Simulation summary

compound	space group	case	theory	remark	result
bare GaP(110)	-	surface P atom (bonded to 3 Ga; level with the surface's top heavy atom; one of 6 alike)	HSE06 ΔSCF on r2SCAN+rVV10 geometries	-	core-level P 2p3/2 binding energy (from the vacuum level, calibrated to one measured line) 133.47 eV; core-level P 2p3/2 binding-energy shift (relative to the substrate's own line) -0.29 eV
Hf3Ni4Ge4	Immm	r2SCAN structure, axes a < b < c	LAK	-	ballistic conductance per area (across the (001) plane) 0.130 ×10¹⁵ S/m²; ballistic conductance per area (across the (100) plane) 0.227 ×10¹⁵ S/m²; ballistic conductance per area (across the (010) plane) 0.176 ×10¹⁵ S/m²; ballistic conductance per area (across the (110) plane) 0.219 ×10¹⁵ S/m²; ballistic conductance per area (across the (101) plane) 0.225 ×10¹⁵ S/m²; ballistic conductance per area (across the (011) plane) 0.180 ×10¹⁵ S/m²
underdense amorphous InGaZnO4 of density 4.75 g/cm³	-	O atom (bonded to 1 In, 1 Ga and 1 Zn; 3.71 Å from the defect) at an O vacancy (charge +2; the missing O was bonded to 2 In and 1 Ga; nearest metals Ga at 1.7 Å, In at 2.5 Å, In at 2.7 Å, Zn at 3.1 Å and In at 3.4 Å)	HSE06 on r2SCAN geometries	such values missed their lab check; a learned potential made the glass	quadrupole coupling C_Q of ¹⁷O 6.32 MHz
bare W(110)	-	reaction Mo(PhEt)2 → C16H19Mo* + H* (by C-H scission; Mo(PhEt)2 = bis(ethylbenzene)molybdenum) at a full inhibitor layer of pyridine (bound by pyridine → C5H4N* + ½ H2; 4.7 per nm²), 1.48 nm² cell	optB88-vdW//r2SCAN+rVV10	not checked against measurements; a structure isn't fully relaxed; the inhibitors move aside, over an unknown barrier	transition-state energy (relative to the separated reactants) 1.26 eV; shift of the transition-state energy by the inhibitor (inhibited less uninhibited surface, each at its best site) 4.15 eV; reaction energy (from the separated reactants to the adsorbed products) 0.83 eV